First-principles data

With r2SCAN+rVV10, we obtain for Cd1 Ce1 Fr1 Te3 (Cmcm, no. 63) an electron effective mass for density of states calculations of 23 m_0, an effective density of states for electrons at T = 300 K of 2.7e+21 cm^-3, a gap to the next-higher conduction band in the same spin channel of 0.00 eV, a valence-band density-of-states effective mass of 28 m_0, an effective density of states for holes at T = 300 K of 3.7e+21 cm^-3 and a spacing between the uppermost valence band and the next one of like spin of 0.00 eV.

With r2SCAN+rVV10, we obtain for Mn1 Sr2 Te3 (Pnma, no. 62) an electron effective mass for density of states calculations of 0.72 m_0, an effective density of states for electrons at T = 300 K of 1.5e+19 cm^-3, a gap to the next-higher conduction band in the same spin channel of 0.02 eV, a hole effective mass of 1.6 m_0, a valence-band density-of-states effective mass of 1.4 m_0 and an effective density of states for holes at T = 300 K of 4e+19 cm^-3.

With r2SCAN+U, we obtain for CrHfTiO6 (P42nm) an electron effective mass for density of states calculations of 6.5 m_0, an effective density of states for electrons at T = 300 K of 4.2e+20 cm^-3, a gap to the next-higher conduction band in the same spin channel of 0.00 eV, a ΔE from CBM to opposite-spin CBM of 1.71 eV, a hole effective mass of 1.9 m_0 and a valence-band density-of-states effective mass of 1.5 m_0.

With r2SCAN+U, we obtain for TiNbO4 (I41md) an electron effective mass for density of states calculations of 5.1 m_0, an effective density of states for electrons at T = 300 K of 2.9e+20 cm^-3, a gap to the next-higher conduction band in the same spin channel of 0.00 eV, a hole effective mass of 4.6 m_0, a valence-band density-of-states effective mass of 11 m_0 and an effective density of states for holes at T = 300 K of 9.6e+20 cm^-3.

With r2SCAN+rVV10, we obtain for Ag1 I1 Te3 (Pmna, no. 53) an electron effective mass for density of states calculations of 1.0 m_0, an effective density of states for electrons at T = 300 K of 2.5e+19 cm^-3, an energy separation to the next conduction band of 0.00 eV, a hole effective mass of 1.1 m_0, a valence-band density-of-states effective mass of 1.4 m_0 and an effective density of states for holes at T = 300 K of 4.1e+19 cm^-3.

Calculations on B4 Be3 Li6 O12 (P-1, no. 2) with DFT (r2SCAN) yield an electron effective mass for density of states calculations of 0.76 m_0, an effective density of states for electrons at T = 300 K of 1.7e+19 cm^-3, an energy separation to the next conduction band of 0.76 eV, a hole effective mass of 7.5 m_0, a valence-band density-of-states effective mass of 8.8 m_0 and an effective density of states for holes at T = 300 K of 6.5e+20 cm^-3.

Calculations on Cl6 Cs1 Fe1 Mn1 (P312, no. 149) with r2SCAN+U+rVV10 yield an electron effective mass for density of states calculations of 16 m_0, an effective density of states for electrons at T = 300 K of 1.6e+21 cm^-3, a gap to the next-higher conduction band in the same spin channel of 0.02 eV, a ΔE from CBM to opposite-spin CBM of 3.00 eV, a hole effective mass of 9.5 m_0 and a valence-band density-of-states effective mass of 10 m_0.

Calculations on Mo2 Se6 W1 (P3m1, no. 156) with r2SCAN+rVV10 yield an electron effective mass for density of states calculations of 2.3 m_0, an effective density of states for electrons at T = 300 K of 8.6e+19 cm^-3, an energy separation to the next conduction band of 0.00 eV, a hole effective mass of 1.2 m_0, a valence-band density-of-states effective mass of 1.1 m_0 and an effective density of states for holes at T = 300 K of 2.7e+19 cm^-3.